First-principles data

r2SCAN+SOC gives the neutral Sn_Rh defect in Ba-Rh-Ir-Sn compound BaRhIrSn2 [P4/nmm, no. 129] (cell size N_atoms = 30) an average DOS within approximately ±0.4 eV of the Fermi level of 0.606 states/eV per atom. r²SCAN gives a neutral Hf vacancy in HfTa2Nb2C5 [R-3m] (40-atom cell, from the pure elements) a defect formation energy of 6.66 eV. r²SCAN predicts that the (010) facet of Pd-Au-Sn compound Pd8AuSn2 [Immm, no. 71] (slab thickness = 10.8 Å) has a specific surface energy of 1.49 J/m². HSE06 predicts that the (11-20) surface of Mg2HgZn2Se5 [R3m] (4.1 Å film) has a calculated min. direct gap of 3.088 eV. BEEF-vdW gives the (010) facet of Cu-Zn compound Cu2Zn3 [Fdd2, no. 43] (slab thickness = 9.2 Å) an average DOS within approximately ±0.2 eV of the Fermi level of 0.322 states/eV per atom. r²SCAN gives a neutral Mn-on-Mg antisite (site 2 of 2) in MgMnO2 [P21/m] (32-atom cell) a mean outward NN displacement Δr around the defect of 0.058 Å and a max. displacement of host atoms of 0.076 Å. r2SCAN+rVV10 gives the Zn_Ag defect in BaAgTeF [P4/nmm, no. 129] (1 of 8 replaced) a calculated largest spacing between adjacent energy levels near the Fermi level of 1.688 eV and a calculated HOMO-LUMO gap of 0.000 eV. LDA gives a sheet of In2Po5 [C2/m] (2 layers) a harmonic mean of the directional hole effective masses of 0.373 m0. HSE06 predicts that the N_O defect (2-fold site) in MnSeO4 [Pnma, no. 62] (6.25% N doping) (remark: not the ground state) has a calculated largest spacing between adjacent energy levels near the Fermi level of 2.061 eV, a calculated HOMO-LUMO gap of 2.061 eV, a total spin moment per cell of 19 μB and a max. atomic spin moment ms of 4.412 μB. PBEsol gives the neutral Bi_i defect in Li-Sr-Bi compound LiSrBi [Pnma, no. 62] (relative to the pure elements, supercell of 24 atoms) a defect formation energy of 2.40 eV. LDA predicts that a neutral Zn-on-Cd antisite in CdZn2Se3 [I-4m2] (30-atom cell, from the pure elements) (remark: doubtful: it includes the strain energy of another functional's geometry) has a defect formation energy of 0.00 eV. r2SCAN+D3(BJ) gives a sheet of Ta2ReS5Se [Cm] (1 layer) (remark: doubtful) a workfunction of 6.05 eV.